Calculated properties

Crystal	Space group	Case	Theory	Remark	Result
orthorhombic GeSe	-	Pt-for-Ge substitution (Pt<sub>Ge</sub>), using elemental reference phases for the atomic chemical potentials	HSE06	a hybrid suits this metal reservoir poorly; not checked against measurements	energy of defect formation with the Fermi level at the gap centre 0.45 eV; thermodynamically stable charge state at E<sub>F</sub> = E<sub>VBM</sub> + E<sub>g</sub>/2 0.00 e; E<sub>f</sub>(q = 0, E<sub>F</sub> = E<sub>VBM</sub>) 0.45 eV; E<sub>f</sub>(q = -2, E<sub>F</sub> = E<sub>VBM</sub>) 2.19 eV
amorphous InGaZnO_x (In/Ga/Zn molar ratio 1/4/1)	-	Ga atom (bonded to 5 O; 3.85 Å from the defect) at an O vacancy holding one H (charge +1; as H on metal; the missing O was bonded to 2 Ga; nearest metals Ga at 1.8 Å, Ga at 2.4 Å, Zn at 2.7 Å, Ga at 2.9 Å and Zn at 3.0 Å)	r2SCAN	not checked against measurements; a learned potential made the glass; without the cell's charged background, about 0.2 eV higher per unit of positive charge; with the core hole its sign may differ	initial-state Ga 1s core-level binding energy shift relative to the Ga average in the defect-free film 0.08 eV; Ga 1s BE shift (initial state only, same atom, defective minus pristine) 0.11 eV
quartz (SiO<sub>2</sub>)	No. 154	Cu–Hf complex (Cu<sub>i</sub>–Hf<sub>Si</sub>), charge +2, spin 1/2, about C1 symmetry, nucleus: Hf with 4 O at 1.88 to 2.02 Å, part of the defect, 2.97 Å from the atom with the most spin	PBEsol on HSE06 geometries	-	Voronoi spin population of the atom -0.003 electrons
AlI3 adsorbed on Al-terminated Al3Ti(110) precovered with 15.0 F per nm²	-	1.4 nm² cell	r²SCAN+rVV10//rev-vdW-DF2	the same calculation in rev-vdW-DF2 missed its lab check on clean surfaces; the surface itself rearranges; it may split as it lands; an adsorbed state may be short-lived; the layer has a lower arrangement that the search missed; may include a further rebuilding of the surface; it binds differently on the clean surface	shift in adsorption energy vs. the clean surface (positive if weaker) 1.07 eV
Ti	P63/mmc	Hf on Ti's site	PBEsol on r²SCAN geometries	not checked against measurements	solution energy of Hf relative to bulk Hf 0.15 eV
ZrN	No. 225	random substitution of nitrogen by sulfur, 2.9 defects per 100 lattice sites, i.e. 6% of the N sublattice, static lattice, directionally averaged	PBEsol + Kubo-Greenwood	-	residual resistivity ρ<sub>0</sub> 9.1 μΩ cm; residual electrical resistivity normalized by defect concentration 3.2 μΩ cm per % of sites
added fluorine atom in amorphous Al<sub>60</sub>Ti<sub>40</sub>	-	average over simulation cells, zero-point energy not included	r2SCAN	not checked against measurements; a learned potential made the glass	energy of solution per solute atom at the most favorable site with respect to gas-phase F<sub>2</sub> -3.76 eV
Sc in place of one Ru atom in the top plane of the Al/Ru-terminated RuAl(110) surface	-	-	BEEF-vdW on rescaled rev-vdW-DF2 geometries	the same calculation in rev-vdW-DF2 missed its lab check on pure metals	energy to replace one ruthenium atom with scandium using the elemental solids as reservoirs -0.96 eV; energy of the impurity at this site relative to the same kind of site 4.2 Å deep (negative means more stable here) -1.28 eV
MgO	Fm-3m	F on O's site next to Ti on Mg's site, charge 0, spin 3/2, about Cs symmetry, nucleus: Ti with 5 O at 2.22 to 2.23 Å and 1 F at 2.28 Å, part of the defect and with the most spin	DD-PBE0 on HSE06 geometries	-	Voronoi spin population of the atom 2.185 electrons
HfZrO<sub>4</sub>	No. 7	Sc-for-Hf substitution (Sc<sub>Hf</sub>), total magnetic moment 2 μB for q = +1 and 1 μB for q = 0	DD-r²SCAN + one-dimensional multiphonon theory with HSE06 coupling	the same atoms are lower as another defect; the host also self-traps holes; from an extrapolated curve; such values missed their lab check badly, and real capture can be far faster	direct NMP hole capture cross section, 300 K, charge state 0 1.6e-14 cm²
Ce-doped polar orthorhombic HfO<sub>2</sub> (Pca2₁) with Ce on 6.25% of cation sites	-	(001) film, +1% biaxial strain, Hf<sub>30</sub>Ce<sub>2</sub>O<sub>64</sub> SQS cell, homogeneous polarization switching via Pbcm with O crossing the cation planes	r²SCAN+rVV10	this method missed its lab check; real films switch at far lower fields	intrinsic coercive field for forward switching, from the steepest slope of the energy path 16.6 MV/cm; intrinsic coercive field for backward switching, from the steepest slope of the energy path 16.6 MV/cm
a-Ga-Zn-O (cation ratio Ga:Zn = 5:1)	-	O atom (bonded to 3 Ga; to 2 Ga without the defect; 2.85 Å from the defect) at interstitial H (charge -1; as a hydroxyl; nearest metals Ga at 2.4 Å, Ga at 2.6 Å, Ga at 2.7 Å, Zn at 3.0 Å and Ga at 3.2 Å)	r2SCAN	not checked against measurements; a learned potential made the glass; metals trap two of the electrons; without the cell's charged background, about 0.2 eV higher per unit of positive charge; with the core hole its sign may differ	initial-state O 1s core-level binding energy shift relative to the O average in the defect-free film -0.35 eV; O 1s BE shift (initial state only, same atom, defective minus pristine) 0.10 eV
P-site-doped GaP (F-43m) with 7.7×10²⁰ Ge atoms per cm³ (3.12% of that sublattice)	-	without spin-orbit coupling, periodic arrangement of neutral dopant atoms, undoped bulk r2SCAN cell dimensions	r2SCAN	not checked against measurements	E<sub>VBM</sub> − E<sub>F</sub> (pristine host, rigid bands, equal hole concentration) 0.216 eV; density of states at E<sub>F</sub> with the host bands unperturbed and E<sub>F</sub> shifted to give the same hole concentration 5.5e+21 per eV per cm³
surface reaction H<sub>2</sub>(a) → 2 H(a) on iridium (211) precovered with 2.2 hfac per square nanometre	-	1.82 nm² cell, hfac: hexafluoroacetylacetonate	rev-vdW-DF2	the saddle is mainly another motion than the bond's breaking	length of the breaking H-H bond at the TS 0.77 Å; absolute value of the transition-state imaginary frequency, frozen slab 226 1/cm; transition-state net Bader charge of the adsorbate 0.02 e; ZPE difference between transition state and initial state -0.03 eV
gaseous GeMe(OMe)2	-	name: dimethoxo(methyl)germanium	G0W0@ωB97X-D3(BJ)//ωB97X-D3(BJ)	not checked against measurements	electron binding energy of occupied level 1, numbered downward from the highest with degenerate levels taken together 8.1 eV; electron binding energy of occupied level 2, numbered downward from the highest with degenerate levels taken together 10.3 eV; electron binding energy of occupied level 3, numbered downward from the highest with degenerate levels taken together 10.6 eV; electron binding energy of occupied level 4, numbered downward from the highest with degenerate levels taken together 10.9 eV; electron binding energy of occupied level 5, numbered downward from the highest with degenerate levels taken together 11.2 eV; electron binding energy of occupied level 6, numbered downward from the highest with degenerate levels taken together 11.6 eV
amorphous Ga-Zn oxide (Ga:Zn = 1:5)	-	O atom (bonded to 1 Ga and 2 Zn; 3.39 Å from the defect) at an O vacancy holding one H (charge -1; as H on metal; the missing O was bonded to 2 Ga and 1 Zn; nearest metals Ga at 1.4 Å, Ga at 1.6 Å, Zn at 1.7 Å, Zn at 3.2 Å and Zn at 3.3 Å)	HSE06 on r²SCAN geometries	such values missed their lab check; a learned potential made the glass; it may ionize in a larger cell; metals trap two of the electrons, and in HSE06 such forms are almost never as stable as charge +1	electric quadrupole coupling constant C_Q of the O-17 nucleus 3.92 MHz